First-principles data

## reaction RuOF4(g) + 2 HCHO(g) → Ru(s) + CO2(g) + CO(g) + 4 HF(g)
optB88-vdW//rev-vdW-DF2 results
remark: this method missed its lab check, putting depositions too far uphill
reaction energy from total electronic energies: -4.39 eV
Gibbs free energy of reaction at 200 °C and 1 bar partial pressure of each gas: -6.26 eV
Gibbs free energy of reaction at 300 °C and 1 bar partial pressure of each gas: -6.64 eV
Gibbs free energy of reaction at 400 °C and 1 bar partial pressure of each gas: -7.03 eV

## reaction MoCp(CO)2(NO)(g) + 5 O2(g) → Mo(s) + 6 CO2(g) + CO(g) + 5/2 H2(g) + 1/2 N2(g)
rev-vdW-DF2 results
remark: this method missed its lab check, putting depositions too far uphill
reaction energy from total electronic energies: -20.53 eV
Gibbs free energy of reaction at 200 °C and 1 bar partial pressure of each gas: -23.14 eV
Gibbs free energy of reaction at 300 °C and 1 bar partial pressure of each gas: -23.60 eV
Gibbs free energy of reaction at 400 °C and 1 bar partial pressure of each gas: -24.07 eV